First-principles data

Ca₁₂HfTi₁₁(BO₃)₂₄ (P-1, #2) by r2SCAN => magnetic moment 0.00 μB/atom
SrCaYBiO₆ (P-1, #2) by r2SCAN+rVV10 => magnetic moment 0.00 μB/atom
HfW₁₇Se₃₆ (P-6m2, #187) by HSE06+D3 => magnetic moment 0.00 μB/atom
NaGdW₂O₈ (I-4, #82) by r2SCAN+U+rVV10 (remark: the magnetic order is undecided) => magnetic moment 0.58 μB/atom
Ti₅Si₄ (P4₁2₁2, #92) by PBEsol => magnetic moment 0.00 μB/atom
Zr₃TlS (Cmcm, #63) by r2SCAN => magnetic moment 0.00 μB/atom
thortveitite-type Sc₂Ge₂O₇ by r2SCAN+rVV10 => magnetic moment 0.00 μB/atom
tetragonal inverse spinel Mg₂SnO₄ by r2SCAN => magnetic moment 0.00 μB/atom
Cr₂UO₆ (P-31m, #162) by r2SCAN => magnetic moment 0.00 μB/atom
Zr3Hg (Pm-3n) by r2SCAN => magnetic moment 0.00 μB/atom
BiNiO(AsO₄) (P-1, #2) by r2SCAN+U+rVV10 => magnetic moment 0.00 μB/atom
NiAl₁₅W₈O₄₈ (P312, #149) by HSE06 => magnetic moment 0.04 μB/atom
CdAs₂ (I4₁22, #98) by HSE06+D3 => magnetic moment 0.00 μB/atom
Ag₂ZnGeTe₄ (I-4, #82) by HSE06+D3 => magnetic moment 0.00 μB/atom
hcp Hf (P6₃/mmc, #194) by HSE06 => magnetic moment 0.00 μB/atom
LaFeGe (P-1, #2) by r2SCAN => magnetic moment 0.00 μB/atom